r2SCAN run on monoclinic Sr2CaUO6 [P21/c] finished: splitting of the top two valence bands = 0.00 eV
r2SCAN run on tetragonal LaCrMnC2 [I-4m2] finished: La 5d partial density of states at the Fermi level per eV per La atom = 0.23, La 4f partial density of states at the Fermi level per eV per La atom = 0.055, Cr 3d partial density of states at the Fermi level per eV per Cr atom = 0.63, Mn 3d partial density of states at the Fermi level per eV per Mn atom = 0.61, C 2p partial density of states at the Fermi level per eV per C atom = 0.11
r2SCAN run on Ba2Pd4AuIn3 [P-4m2] finished: hyperbolic spectral bandwidth Δ(ħω) = 0.00 eV, average interband ε₂ between 800 and 2500 nm = 33
HSE06 run on trigonal KMgCoH6 [P312] finished: computed bandgap = 4.28 eV
r2SCAN run on tetragonal Fe2NiIr5 [I4/mmm] finished: bulk modulus B = 290 GPa
r2SCAN run on tetragonal La4Y3Mg [P4/mmm] finished: net magnetization = 0.16 μB/atom
r2SCAN run on orthorhombic TmNiC2 [Amm2] finished: dNN(C–C) = 1.37 Å, Ni–C nearest-neighbor distance = 1.91 Å, Tm–C nearest-neighbor distance = 2.58 Å
r²SCAN shifted to the HSE06 gap run on SrBe3O4 [P-62c] finished: long-wavelength limit of the optical refractive index n∞ = 1.69, electronic dielectric constant = 2.87, real part of the complex refractive index at 589 nm = 1.71, long-wavelength refractive-index anisotropy = 0.020, birefringence at 589 nm = 0.020, V-number = 62
r²SCAN+rVV10 run on tetragonal Sc5Te4 [I4/m] (remark: elastically unstable) finished: elastic modulus c16 = -0.6 GPa
r²SCAN+rVV10 run on hexagonal Ca4Rh2CuZn [P-6m2] finished: hyperbolic spectral bandwidth Δ(ħω) = 0.00 eV, average interband ε₂ between 800 and 2500 nm = 23
r2SCAN run on monoclinic Nb8C3N2 [C2/m] finished: density of states at the Fermi energy = 0.33 per eV per atom
r2SCAN run on orthorhombic La2YRhAl3Si2 [Amm2] finished: interband contribution to ε2 at 0.5 eV = 12, interband contribution to ε2 at 0.75 eV = 22, interband contribution to ε2 at 1 eV = 17, interband contribution to ε2 at 1.25 eV = 21, interband contribution to ε2 at 1.5 eV = 22, interband contribution to ε2 at 2 eV = 25
r2SCAN run on hexagonal Zr4GeC2Bi [P-6m2] finished: elastic modulus c11 = 228 GPa, elastic modulus c12 = 91.7 GPa, elastic modulus c13 = 89.5 GPa, elastic modulus c33 = 229 GPa, elastic modulus c44 = 86.6 GPa
r²SCAN+rVV10 run on C2H6Ag2N12 [C2/c] finished: elastic modulus c46 = -5.2 GPa
r²SCAN+rVV10 run on Cs6Cd2O5 [Cm] finished: splitting of the top two valence bands = 0.00 eV
r2SCAN run on TiTa2Ir [P42/mmc] finished: density of states at the Fermi energy = 0.56 per eV per atom